Calculated properties

InGaZnO4 with an amorphous structure, O atom (neighbours In at 2.02 Å (which has 4 O), In at 2.10 Å (6 O), In at 2.24 Å (4 O); 3.09 Å from the defect) at an O vacancy holding one H (charge 0; as H on metal; the missing O was bonded to 1 In, 1 Ga and 1 Zn; nearest metals Ga at 1.6 Å, In at 1.8 Å, Ga at 2.6 Å, Ga at 3.5 Å and Ga at 3.6 Å); HSE06 on r²SCAN geometries (remark: a learned potential made the glass; the structure isn't a minimum in HSE06; this form is never the stable one in HSE06); s-channel spin population in the atom's projector augmented-wave sphere: 0.007 electrons; p-orbital spin population in the atom's PAW sphere: 0.055 electrons